Calculated properties

According to DFT-PBEsol, Na$_2$ZnSiSe$_2$S$_2$ (C2) has a volume of 22.8 Å³ per atom.

At the PET-OMAD-S (machine-learned potential) level, zirconium molybdenum silicide (ZrMoSi) (Pnma) shows a volume of 16.5 Å³ per atom.

At the mBEEF level, Hg2Cd2Se2TeS (P1) shows a volume of 29.9 Å³ per atom.

At the hybrid DFT (HSE06) level, the Au-In-Sn-Bi compound Au$_3$InSnBi (R3) shows a volume of 23.4 Å³ per atom.